DFT results

Compound, Symmetry, System, Functional, Remark, ΔEf [eV/atom], measured
orthorhombic Hg6Au2S3O, Pmm2, -, PBE+D3(BJ), -, -0.01, -
trigonal ordered GaTe0.5Se0.5, P3m1, "two-dimensional crystal, 1 layer", PBE+D3(BJ), -, -0.34, -
Nd3InN, Pm-3m, -, r2SCAN+rVV10, -, -0.93, -
PtPdGeSi, P21/m, -, GGA-PBEsol, -, -0.60, -
trigonal GaIn2N3, P3m1, -, PET-OMat-S (machine-learned potential), -, -0.08, -
B2 ruthenium monosilicide, -, -, WC, doubtful: it includes the strain energy of another functional's geometry, -0.65, RuSi (phase not stated): formation enthalpy -84.098 kJ/mol
Li6Ta2NbO6, P-31m, -, GGA-PBE, doubtful: it includes the strain energy of another functional's geometry, -1.67, -
rhombohedral Al7Te10, R32, -, MACE-MPA-0 (machine-learned potential), -, -0.47, -
naumannite (silver(I) selenide), -, -, GGA-PBEsol, -, -0.05, formation enthalpy -9 kcal/mol (298 K)
Ba2ZrTiO6, P4/mmm, -, GGA-PBE, -, -3.21, -
cubic ordered KBr0.75Cl0.25, Im-3m, -, PET-OMat-S (machine-learned potential), -, -1.85, -
orthorhombic Ni2Y2Ge, Immm, -, GGA-PBEsol, -, -0.66, -